DFT results

Q: What does TASK give for a neutral Ge vacancy defect (VGe) in Ca3RhGa3Ge2 (#189) (27-site supercell)?
A: The DOS near EF (about ±0.4 eV) is 0.409 states/eV per atom.

Q: What does DFT-LDA give for Pb replacing Sn (PbSn) in HfSnTe4 (#156) (substituted fraction x = 1/4)?
A: The DOS near EF (about ±0.4 eV) is 0.438 states/eV per atom.

Task: estimate the HSEsol result for La2Pt6Pd2P (#8).
Answer: DOS near EF (about ±0.4 eV) 0.354 states/eV per atom

Task: estimate the SOGGA result for Bi replacing Co (BiCo) in Heusler Co2MnGa (substituted fraction x = 1/16).
Answer: DOS near EF (about ±0.4 eV) 0.684 states/eV per atom, spin polarization P close to the Fermi level 29.32 %, total magnetization of the cell 36.69 μ_B and highest spin magnetic moment among all atomic sites 2.909 μ_B

Q: What does TASK give for Ni9Al2Si (#123)?
A: The DOS near EF (about ±0.4 eV) is 0.935 states/eV per atom.

Task: estimate the r2SCAN meta-GGA result for a neutral B interstitial in BaAgZn2 (R-3m) (32-atom cell).
Answer: DOS near EF (about ±0.4 eV) 0.549 states/eV per atom

Task: estimate the GGA-PBEsol result for Pb replacing Ag (PbAg) in Y2PdAg (#225) (25% Pb-doped).
Answer: DOS near EF (about ±0.4 eV) 0.734 states/eV per atom

Task: estimate the r²SCAN-L result for La2Au3AgSi4 (P-4m2).
Answer: DOS near EF (about ±0.4 eV) 0.330 states/eV per atom

Q: What does HSE06 hybrid DFT give for a neutral Cu-on-Mo antisite (next to 12 Al) in WMo3Cu2Al10 (Cmmm) (32-atom cell)?
A: The DOS near EF (about ±0.4 eV) is 0.154 states/eV per atom.

Q: What does r²SCAN+SOC give for Cs2PdCuCl6 (#139)?
A: The DOS near EF (about ±0.4 eV) is 0.261 states/eV per atom.

Q: What does SCAN+rVV10 give for Zr3NbCo8 (#8) (remark: doubtful: the average over energy may be far from the value at the Fermi level itself, and can even change the other way)?
A: The DOS near EF (about ±0.4 eV) is 1.223 states/eV per atom.

Q: What does vdW-DF-cx give for Ag3BiSe4 (#12)?
A: The DOS near EF (about ±0.4 eV) is 0.398 states/eV per atom.

Q: What does GGA-PBEsol give for Au substituting for Pt (site 2 of 3) in Y2Pt4NiGa3 (C222) (1 in 12)?
A: The DOS near EF (about ±0.4 eV) is 0.548 states/eV per atom.

Task: estimate the v2-sregTM result for Nb5Mo (#65).
Answer: DOS near EF (about ±0.4 eV) 1.199 states/eV per atom

Q: What does BEEF-vdW give for Cu2InS3 (Cm)?
A: The DOS near EF (about ±0.4 eV) is 0.517 states/eV per atom.

Q: What does HSE06 hybrid DFT give for neutral C at an interstitial site (C_i) in NbW3Al2N6 (#1) (36-site supercell)?
A: The DOS near EF (about ±0.4 eV) is 0.149 states/eV per atom.